Simulation summary

The (100) surface of WPt2Ni [I4/mmm] (9.5 Å film) was studied in MACE-MPA-0 (machine-learned potential), where its γ_surf equals 2.36 J/m². orthorhombic MgSc3Zn(001) [No. 63] (9.4 Å slab) was studied in PET-OMat-S (machine-learned potential), where its γ_surf equals 0.97 J/m². Within HSE06 hybrid DFT, tetragonal MnFe2B(100) [No. 82] (8.3 Å slab) (remark: doubtful: it includes the strain energy of another functional's geometry) is found to have a γ_surf of 2.03 J/m². Within r2SCAN+SOC, tetragonal La3RhSe2(110) [No. 139] (12.1 Å slab) (remark: doubtful: it includes the strain energy of another functional's geometry) is found to have a γ_surf of 0.59 J/m². Within AM05, orthorhombic PtNiCu3(110) [No. 44] (4.2 Å slab) (remark: doubtful: it includes the strain energy of another functional's geometry) is found to have a γ_surf of 2.09 J/m². Within DFT-LDA, hexagonal Ti2TaCu6(11-20) [No. 191] (10.9 Å slab) (remark: doubtful: it includes the strain energy of another functional's geometry) is found to have a γ_surf of 3.00 J/m². orthorhombic Zr3ZnO(110) [No. 63] (12.9 Å slab) was studied in r2SCAN meta-GGA, where its γ_surf equals 1.91 J/m². tetragonal BaCoNiP2(100) [No. 119] (7.6 Å slab) was studied in MACE-MPA-0 (machine-learned potential), where its γ_surf equals 0.92 J/m².